First-principles data

formula & space group & system & measured & functional & remark & work function [eV] \\
\hline
CoNi2 & P-3m1, no. 164 & (0001) surface, 6.0-Å-thick slab & - & DFT-LDA & - & 5.0 \\
YAuGe & P63mc, no. 186 & (11-20) surface, 6.6-Å-thick slab & - & r2SCAN+rVV10 & - & 4.3 \\
CaF2-type CoSi2 & - & (110) surface, 11.3-Å-thick slab & CoSi2 (Fm-3m): work function = 4.55 eV (polycrystal) & DFT (PBEsol) & - & 4.9 \\
CoCu & P-6m2, no. 187 & (11-20) surface, 6.2-Å-thick slab & - & DFT (PBE) & - & 4.5 \\
Ag2CuSn & Pmn21, no. 31 & (100) surface, 9.2-Å-thick slab & - & DFT (PBE) & - & 4.4 \\
NbSe2 & - & As substituting for Se in a sheet, dopant: As, 3.12% & - & optB88-vdW & doubtful: the cells may differ in a second way, such as a distortion that only some of them made, so their differences needn't come from the stated change & 5.6 \\
CaAlSi & - & (11-20)-cut slab, ca. 10 Å thick, in the ordered crystal's own setting, outermost Ca sites occupied by Mg & - & r2SCAN meta-GGA & - & 4.6 \\
AuCu5 & - & (001) film, about 13 Å thick ({111} on the underlying cubic axes), with Zn for the outermost Cu & - & r2SCAN meta-GGA & - & 4.4 \\
MoReS4 & Pm, no. 6 & atomically thin sheet, 1 ML & - & r2SCAN+SOC & - & 4.7 \\
CoNiAl2 & P4/mmm, no. 123 & (110) surface, 4.1-Å-thick slab & - & DFT (PBE) & - & 4.8 \\
YRh2Ge2 & I4/mmm & (100) surface, 4.1 Å film & - & r2SCAN meta-GGA & - & 4.4 \\
WGeSi & - & (100)-cut slab, ≈8 Å thick, Ge → Pt substitution at the outermost Ge sites & - & DFT (PBEsol) & - & 4.9 \\